Computed values

Zn$_{3}$Hg$_{2}$Te$_{5}$ (Cm), Al-for-Hg substitution (Al$_\text{Hg}$) (site 1 of 2), substitution level 1/6 by r²SCAN -> unit-cell edge length a 7.750 Å, lattice parameter b 4.447 Å, unit cell dimension c 18.26 Å, average bond length at the dopant site (4 nearest neighbors) 2.638 Å, change in cell volume per atom -0.163 %
Ag$_{3}$PdHf$_{2}$ (P4mm) by GGA-PBEsol -> unit-cell edge length a 3.474 Å, unit cell dimension c 8.730 Å
Sn$_{3}$ZnRh$_{4}$Sr$_{2}$ (P$\bar{4}$m2), Al-for-Sn substitution (Al$_\text{Sn}$) (5-fold site), 8.33% Al doping by r²SCAN -> unit-cell edge length a 4.469 Å, unit cell dimension c 10.61 Å, average bond length at the dopant site (5 nearest neighbors) 2.492 Å, change in cell volume per atom -0.947 %
W$_{2}$YbLiO$_{8}$ (P2/c) by GGA-PBEsol -> unit-cell edge length a 4.951 Å, lattice parameter b 5.877 Å, unit cell dimension c 10.86 Å